Calculated properties

Al4 O9 Rh2 in P6_3/mcm, No. 193
functional: HSE06 hybrid DFT
V/N: 9.5 Å^3/atom

(10-12)-oriented Br1 Cl1 Ge1 surface in P3m1, No. 156
functional: r2SCAN meta-GGA
surface energy σ: 0.01 J m⁻²

As1 Ni1 Sc1 in F-43m, No. 216
functional: HSE06 hybrid DFT
calculated band gap E_g: 0.71 eV

Ge1 Si5 in Pmma, No. 51
functional: r2SCAN+rVV10
shear modulus G: 66 GPa
elastic modulus (E): 161 GPa

Al3 C5 Zr3 in P6_3/mmc, No. 194
functional: r2SCAN+rVV10
magnetization M: 0.00 μB per atom

Al1 N4 Sr2 Ta1 in I-4, No. 82
functional: HSE06 hybrid DFT
remark: without LO-TO splitting
highest phonon wavenumber at q = 0 (without LO–TO splitting): 891 cm-1

Au4 Li1 Sc3 in Im-3m, No. 229
functional: DFT (PBEsol)
heat of formation: -0.74 eV/atom

Be1 Co2 O4 in Fd-3m, No. 227, temperature: 300, mass of: Be, mass: 30.0
functional: Boltzmann equation in r2SCAN+U, with Be's mass set to 30
r2SCAN+U Boltzmann-transport lattice thermal conductivity κ_lat at room temperature, averaged over x, y and z, with the mass of one element artificially changed: 69.04 W/(m·K)
κ_L along the highest-κ_L direction with one element's mass modified (BTE, r²SCAN+U, 300 K): 69.04 W/(m·K)
lattice thermal conductivity along the least conductive direction at room temperature (BTE, r2SCAN+U, atomic mass of one element modified): 69.04 W/(m·K)
κ_L,max/κ_L,min at room temperature with the mass of one element modified (r²SCAN+U, BTE): 1.00
mean lattice thermal conductivity κ_l at room temperature with all elements monoisotopic and one assigned a different mass (Boltzmann transport, r2SCAN with a Hubbard U): 69.09 W/(m·K)
mean fractional linewidth ⟨Γ/ω⟩ at room temperature from the phonon BTE (r2SCAN+U, one element assigned a different mass): 0.75 %

La1 Sr1 Tl1 Zn1 in F-43m, No. 216
functional: r2SCAN meta-GGA
decomposition energy ΔE_d (compound minus competing phases): 49 meV per atom
DOS at the Fermi level: 0.40 per eV per atom

Cd9 Ga4 Te11 in Pmm2, No. 25
functional: r2SCAN+rVV10
bulk modulus K: 42 GPa

Ge3 Ni10 O16 in R-3m, No. 166
functional: r2SCAN+U
V/N: 9.8 Å^3/atom

Zn2NF in Pna21
functional: r2SCAN meta-GGA
hydrostatic piezoelectric coefficient d_h: 9.1 pC/N
algebraically smallest principal piezoelectric strain constant under a polar-axis field: -0.1 pC/N
largest shear component of the piezoelectric tensor d_ij: 5.4 pC/N